## cubic strontium hafnate in Pm-3m, uniaxial strain ∥ [110]: -1.6%
SevenNet-0 (machine-learned potential) results
energy relative to the unstrained structure: 2.576 meV atom⁻¹
σ<sub>uniaxial</sub> (tensile > 0): -3.612 GPa

## Mo<sub>2</sub>Zr<sub>3</sub>N<sub>5</sub> in R-3m, under biaxial strain of -1% in the (0001) plane
PET-MAD-S 1.6 (machine-learned potential) results
energy relative to the unstrained structure: 2.857 meV atom⁻¹
mean in-plane stress (negative in compression): -4.043 GPa

## Zn3P2O8 in C2/c, +2.4% uniaxial strain along [010], other dimensions held
GGA-PBE results
energy relative to the unstrained structure: 2.005 meV atom⁻¹
σ<sub>uniaxial</sub> (tensile > 0): 2.429 GPa

## KCdSb in P4/nmm, +3% biaxial strain in the (001) plane, other dimensions held
GGA-PBEsol results
remark: doubtful
energy relative to the unstrained structure: 9.561 meV atom⁻¹

## NbNi9Al2 in P4/mmm, +1.5% uniaxial strain along [100]
r²SCAN results
energy relative to the unstrained structure: 1.326 meV atom⁻¹
σ<sub>uniaxial</sub> (tensile > 0): 2.718 GPa

## WC-type molybdenum mononitride in P-6m2, under biaxial strain of -1% in the (10-10) plane
SevenNet-0 (machine-learned potential) results
energy relative to the unstrained structure: 3.106 meV atom⁻¹
mean in-plane stress (negative in compression): -4.875 GPa

## In<sub>4</sub>NPAs<sub>2</sub> in Cm, under biaxial strain of -1% in the (001) plane
PET-MAD-S 1.6 (machine-learned potential) results
energy relative to the unstrained structure: 1.541 meV atom⁻¹
mean in-plane stress (negative in compression): -1.052 GPa

## ScGa2AlO6 in Cm, +1.5% biaxial strain in the (100) plane
MACE-MPA-0 (machine-learned potential) results
energy relative to the unstrained structure: 2.975 meV atom⁻¹
mean in-plane stress (negative in compression): 2.632 GPa

## Be<sub>3</sub>HgS<sub>2</sub>Se<sub>2</sub> in Pmm2, under biaxial strain of -2% in the (010) plane
PET-OMAD-S (machine-learned potential) results
energy relative to the unstrained structure: 6.950 meV atom⁻¹
mean in-plane stress (negative in compression): -3.162 GPa

## Pb<sub>2</sub>SSe in P2/m, (010) biaxial strain, ε<sub>∥</sub> = +2%, ε<sub>⊥</sub> = 0
GGA-PBEsol results
energy relative to the unstrained structure: 8.456 meV atom⁻¹
mean in-plane stress (negative in compression): 2.396 GPa

## TaGe2 in P6222, +1% uniaxial strain along [0001]
SevenNet-0 (machine-learned potential) results
energy relative to the unstrained structure: 1.083 meV atom⁻¹
σ<sub>uniaxial</sub> (tensile > 0): 2.146 GPa

## YMg<sub>4</sub>Ca in P-6m2, under biaxial strain of +0.8% in the (0001) plane
PET-OMat-S (machine-learned potential) results
energy relative to the unstrained structure: 0.773 meV atom⁻¹
mean in-plane stress (negative in compression): 0.567 GPa

## BiGaAg<sub>6</sub> in Pmm2, (001) biaxial strain, ε<sub>∥</sub> = -2.25%, ε<sub>⊥</sub> = 0
SevenNet-0 (machine-learned potential) results
energy relative to the unstrained structure: 10.29 meV atom⁻¹
mean in-plane stress (negative in compression): -3.965 GPa

## TiGeSiO<sub>6</sub> in P2, uniaxial strain ∥ [001]: -2.4%
MACE-MPA-0 (machine-learned potential) results
energy relative to the unstrained structure: 2.059 meV atom⁻¹
σ<sub>uniaxial</sub> (tensile > 0): -1.582 GPa

## Nb<sub>2</sub>TiN<sub>3</sub> in I4/mmm, uniaxial strain ∥ [110]: +2%
PET-OMat-S (machine-learned potential) results
energy relative to the unstrained structure: 6.753 meV atom⁻¹
σ<sub>uniaxial</sub> (tensile > 0): 9.654 GPa

## Pt4Zn3Ga3 in P2/m, +2.4% biaxial strain in the (001) plane
PET-OMAD-S (machine-learned potential) results
energy relative to the unstrained structure: 10.80 meV atom⁻¹
mean in-plane stress (negative in compression): 4.266 GPa

## Ga<sub>3</sub>InSb<sub>4</sub> in Pm, -4.5% strain along the [001] axis, no transverse cell relaxation
PET-MAD-S 1.6 (machine-learned potential) results
energy relative to the unstrained structure: 17.77 meV atom⁻¹
σ<sub>uniaxial</sub> (tensile > 0): -4.221 GPa

## Al<sub>3</sub>P<sub>2</sub>As in P3m1, under biaxial strain of +1.5% in the (10-10) plane
GFN1-xTB (tight binding) results
energy relative to the unstrained structure: 3.804 meV atom⁻¹
mean in-plane stress (negative in compression): 1.840 GPa

## Zn<sub>4</sub>CdMg<sub>3</sub>O<sub>8</sub> in Pm, under biaxial strain of -1.5% in the (001) plane
MACE-MPA-0+D3(BJ) (machine-learned potential) results
energy relative to the unstrained structure: 3.407 meV atom⁻¹
mean in-plane stress (negative in compression): -2.974 GPa

## rutile hafnium oxide in P4<sub>2</sub>/mnm, uniaxial strain ∥ [110]: +1%
CHGNet 0.3.0 (machine-learned potential) results
energy relative to the unstrained structure: 1.312 meV atom⁻¹
σ<sub>uniaxial</sub> (tensile > 0): 3.306 GPa

## Mo<sub>2</sub>NbZrN<sub>4</sub> in P2/m, (001) biaxial strain, ε<sub>∥</sub> = +1.5%, ε<sub>⊥</sub> = 0
PET-OMat-S (machine-learned potential) results
energy relative to the unstrained structure: 9.195 meV atom⁻¹
mean in-plane stress (negative in compression): 8.681 GPa

## wurtzite magnesium oxide in P6<sub>3</sub>mc, uniaxial strain ∥ [11-20]: +0.8%
rigid-ion Morse (force field) results
energy relative to the unstrained structure: 0.156 meV atom⁻¹
σ<sub>uniaxial</sub> (tensile > 0): 0.507 GPa

## GaIn<sub>2</sub>P<sub>2</sub>As in Imm2, under biaxial strain of +0.75% in the (001) plane
GGA-PBE results
energy relative to the unstrained structure: 0.750 meV atom⁻¹
mean in-plane stress (negative in compression): 0.656 GPa

## Mg<sub>3</sub>CdO<sub>4</sub> in Cm, under +3.6% shear between [010] and [001]
MACE-MPA-0 (machine-learned potential) results
energy relative to the unstrained structure: 1.724 meV atom⁻¹
shear stress: 1.170 GPa

## rutile vanadium dioxide in P4<sub>2</sub>/mnm, (001) biaxial strain, ε<sub>∥</sub> = +1%, ε<sub>⊥</sub> = 0
PET-OMAD-S (machine-learned potential) results
energy relative to the unstrained structure: 3.172 meV atom⁻¹
mean in-plane stress (negative in compression): 5.218 GPa

## Sn2Ge2Se3Te in Pm, +1.5% biaxial strain in the (001) plane
rev-vdW-DF2 results
energy relative to the unstrained structure: 2.401 meV atom⁻¹
mean in-plane stress (negative in compression): 1.026 GPa

## Hg<sub>2</sub>Cd<sub>3</sub>Se<sub>5</sub> in I-4m2, under biaxial strain of -1.2% in the (110) plane
GGA-PBEsol results
energy relative to the unstrained structure: 1.136 meV atom⁻¹
mean in-plane stress (negative in compression): -0.496 GPa

## Al<sub>5</sub>Ni in C2/m, uniaxial strain ∥ [100]: -4.5%
EAM (force field) results
energy relative to the unstrained structure: 11.78 meV atom⁻¹
σ<sub>uniaxial</sub> (tensile > 0): -5.546 GPa

## GeSi<sub>2</sub> in C2/m, uniaxial strain ∥ [100]: +2.4%
MACE-MPA-0 (machine-learned potential) results
energy relative to the unstrained structure: 4.992 meV atom⁻¹
σ<sub>uniaxial</sub> (tensile > 0): 3.091 GPa

## Pb2Sn2I7Br, sheet, +2% biaxial strain in its plane
GGA-PBEsol results
energy relative to the unstrained structure: 2.747 meV atom⁻¹
mean in-plane 2D stress (positive = tensile): 0.358 N/m

## Pd in Fm-3m, -2% biaxial strain in the (001) plane
GFN1-xTB (tight binding) results
energy relative to the unstrained structure: -0.428 meV atom⁻¹
mean in-plane stress (negative in compression): -0.756 GPa

## NiPtCoCu in Pmmm, (100) biaxial strain, ε<sub>∥</sub> = +1.5%, ε<sub>⊥</sub> = 0
GGA-PBE results
remark: doubtful: it includes the strain energy of another functional's geometry
energy relative to the unstrained structure: -32.05 meV atom⁻¹